Task: estimate the rev-vdW-DF2 result for γ-SeO2 (+1.8% shear strain between [001] and [100]).
Answer: electron effective mass 0.88 m_e

Q: What does GFN1-xTB (tight binding) give for ordered WS1.5Se0.5 (Cm, monoclinic) (+1.2% biaxial strain in the (100) plane) (remark: doubtful: it relaxed to a cell whose proportions differ from the given one's by over 8%)?
A: The electron effective mass is 0.62 m_e.

Q: What does GLLB-SC give for Ga2TeSe2 (P1, triclinic) (+2.4% biaxial strain in the (001) plane)?
A: The electron effective mass is 0.19 m_e.

Q: What does MS2 give for AuAlGeSe4 (I-4, tetragonal) (on the lattice of AuAlSiSe4)?
A: The electron effective mass is 0.16 m_e.

Q: What does r2SCAN give for Cs3Tl2GaO6 (C2/m, monoclinic) (-0.75% biaxial strain in the (010) plane)?
A: The electron effective mass is 0.31 m_e.

Q: What does r2SCAN give for K2Au2TiTe4 (C222, orthorhombic)?
A: The electron effective mass is 0.50 m_e.

Q: What does LDA give for C12H12N2Te2 (P-1, triclinic) (at 6 GPa)?
A: The electron effective mass is 0.64 m_e.

Q: What does r2SCAN+D3(BJ) give for SbSe2 (C2, monoclinic) (remark: doubtful)?
A: The electron effective mass is 0.30 m_e.

Q: What does AM05 give for Cd5ZnS3Se3 (P3m1) (-2.25% biaxial strain in the (10-10) plane, other dimensions held)?
A: The electron effective mass is 0.11 m_e.

Q: What does WC give for NaBaP (F-43m, cubic)?
A: The electron effective mass is 0.23 m_e.

Q: What does PBEsol give for BaLiBi (P6_3/mmc, hexagonal)?
A: The electron effective mass is 0.30 m_e.

Task: estimate the TASK result for Sr3Ge2O7 (I4/mmm).
Answer: electron effective mass 0.42 m_e

Q: What does BEEF-vdW give for TlCuSe (P4/nmm, tetragonal)?
A: The electron effective mass is 0.28 m_e.

Task: estimate the mBJ result for M'-LuTaO4 (P2/c) (+2% biaxial strain in the (100) plane, other dimensions held) (remark: doubtful).
Answer: electron effective mass 2.87 m_e

Task: estimate the r2SCAN result for BaCaSbBr (R-3m, rhombohedral).
Answer: electron effective mass 0.68 m_e

Q: What does PBEsol give for BaSr3SeTe3 (Amm2, orthorhombic) (-1% biaxial strain in the (010) plane) (remark: doubtful)?
A: The electron effective mass is 0.35 m_e.

Task: estimate the r2SCAN result for Ba2CdSeO6 (Fm-3m, cubic).
Answer: electron effective mass 0.20 m_e

Task: estimate the PBEsol result for CdZn5SSe5 (P3m1, trigonal) (-1.6% uniaxial strain along [11-20]).
Answer: electron effective mass 0.10 m_e

Task: estimate the r2SCAN+D4 result for C6H6In2F2Se4 (P-1, triclinic) (at 1 GPa).
Answer: electron effective mass 0.69 m_e

Task: estimate the r2SCAN result for AgYS2 (R3m, rhombohedral).
Answer: electron effective mass 0.61 m_e

Task: estimate the rVV10 result for C28H32HgO9 (C2, monoclinic).
Answer: electron effective mass 3.33 m_e

Task: estimate the rev-vdW-DF2 result for Lu2S3 (R-3m) (+2% biaxial strain in the (0001) plane, other dimensions held).
Answer: electron effective mass 0.59 m_e

Task: estimate the PBEsol result for Ba2NiPtO6 (P3m1, trigonal).
Answer: electron effective mass 2.10 m_e

Q: What does SCAN give for 6H-SiC (P6_3mc, hexagonal) (+2.25% shear strain between [1-100] and [11-20])?
A: The electron effective mass is 0.49 m_e.
Experimentally, unstrained SiC (6H, P63mc) has an electron mass of 0.61 m_e.